compound	space group	theory	volume per atom [Å³/atom]
BC2O	P2221	DFT (PBE)	7.3